Calculated properties

1. monoclinic HfO2 (space group P21/c), Rh on Hf's site, charge -2, spin 1/2, about C1 symmetry, nucleus: O with 3 Hf at 2.10 to 2.21 Å and 1 Rh at 2.18 Å, 2.18 Å from the atom with the most spin: HSE06 ¹⁷O principal hyperfine coupling constant (smallest in magnitude) -15.6 MHz, intermediate-magnitude principal value of the ¹⁷O hyperfine tensor -15.8 MHz, oxygen-17 hyperfine interaction tensor eigenvalue farthest from zero -22.0 MHz, core-polarization contribution to the ¹⁷O isotropic hyperfine coupling constant 0.79 MHz